We ran DFT-r2SCAN on C on Si's site next to F on C's site in 4H-SiC (space group P63mc) (on the hexagonal site of Si and the quasi-cubic site of C, net spin 0 μB at charge +1 and 1 μB at charge 0) (remark: may be a broken-symmetry spin state; one vibration describes it poorly; other motions may carry the capture; the carrier moves to other atoms on the way, and a lower barrier may exist; such barriers missed their lab check, and real ones can be far lower) and found that its Marcus capture barrier (hole capture at charge 0) is 0.34 eV.
When the cobalt interstitial complexed with zinc on a lattice site in c-elemental silicon (net spin 1 μB at charge 0 and 2 μB at charge -1) is calculated with DFT-r2SCAN (remark: the spin is unsure; such barriers missed their lab check, and real ones can be far lower), the Marcus capture barrier (electron capture at charge 0) is 1.14 eV.
When lutetium replacing hafnium complexed with indium replacing hafnium in m-hafnium(IV) oxide (net spin 0 μB at charge 0 and 1 μB at charge -1) is calculated with DD-r2SCAN (remark: one charge is never the lowest (negative U); the carrier changes its orbital on the way; one vibration describes it poorly; the host also self-traps holes; from an extrapolated curve; such barriers missed their lab check, and real ones can be far lower), the Marcus capture barrier (hole capture at charge -1) is 0.21 eV.
We ran HISS on nickel replacing germanium in rutile germanium(IV) oxide (space group #136) (net spin 0 μB at charge 0 and 1 μB at charge -1) (remark: such barriers missed their lab check, and real ones can be far lower) and found that its Marcus capture barrier (electron capture at charge 0) is 1.54 eV, its classical capture barrier from the configuration-coordinate curves (hole capture at charge -1) is 0.03 eV and its Marcus capture barrier (hole capture at charge -1) is 0.02 eV.
We ran DFT-HSE06 on an oxygen vacancy defect complexed with beryllium replacing gallium in beta-gallium sesquioxide (on the Ga site with 6 O neighbours at a mean 2.00 Å and the O site with 3 Ga neighbours at a mean 1.87 Å, net spin 1 μB at charge 0 and 0 μB at charge -1, in a metastable form at charge 0) (remark: one charge is never the lowest (negative U); the host also self-traps holes; such barriers missed their lab check, and real ones can be far lower) and found that its Marcus capture barrier (hole capture at charge -1) is 0.20 eV.
We ran DFT-r2SCAN on tin replacing indium complexed with nitrogen replacing oxygen in InGaZnO₄ (indium gallium zinc oxide) (space group #10) (with its cations ordered, on the In site with 6 O neighbours at a mean 2.19 Å and the O site with 1 Ga + 3 In neighbours at a mean 2.15 Å, net spin 1 μB at charge +1 and 0 μB at charge 0) (remark: the pair isn't bound at some charges; from an extrapolated curve; such barriers missed their lab check, and real ones can be far lower) and found that its Marcus capture barrier (electron capture at charge +1) is 0.23 eV, its classical capture barrier from the configuration-coordinate curves (hole capture at charge 0) is 0.12 eV and its Marcus capture barrier (hole capture at charge 0) is 0.13 eV.